First-principles data

At the r²SCAN level, Mn$_{3}$NiAl$_{4}$ [Pmmm, No. 47] shows a length of lattice vector a of 3.069 angstrom, a b-axis length of 4.150 angstrom, a unit cell dimension c of 8.336 angstrom, a ρ of 5.184 g/cm3 and an average nearest-neighbor distance of 2.547 angstrom. According to PBEsol, TiPdPb [F-43m] has a harmonic average of the effective mass of holes over crystal directions of 0.857 m0, a G$_{Hill}$ of 41.47 GPa, a Young's modulus E in the Hill approximation of 111.7 GPa, a C$_{11}$ of 165.5 GPa and a C$_{12}$ of 98.66 GPa. At the HSE12s level, InGa$_{6}$N$_{4}$As$_{3}$ [R3m, No. 160] shows a cell volume per atom of 16.4 Å³ per atom. At the PET-OMat-S (machine-learned potential) level, TiTcPtAl [F$\bar{4}$3m, No. 216] shows a bulk modulus K of 199 GPa. At the PBEsol level, Sr$_{2}$CoIn$_{2}$O$_{6}$ [C2/m, No. 12] shows a total magnetic moment per atom of 0.28 μB per atom. At the CHGNet 0.3.0+D3(BJ) (machine-learned potential) level, C$_{6}$Br$_{6}$ [P2$_{1}$/c, No. 14] (-0.75% biaxial strain in the (100) plane) (remark: doubtful: it relaxed to a cell whose proportions differ from the given one's by over 8%) shows a strain energy per atom of 0.086 meV per atom and a mean in-plane stress σ$_{∥}$ (positive = tensile) of -0.098 GPa. At the MS0 level, Y$_{3}$PBi$_{2}$ [P$\bar{3}$m1, No. 164] (remark: doubtful: it includes the strain energy of another functional's geometry) shows a ΔH$_{f}$ of -1.24 eV per atom. According to vdW-DF, C$_{8}$H$_{18}$N$_{2}$O$_{4}$ [C2/m, No. 12] (at 1 GPa) has a m$_{e}$* of 3.08 m0.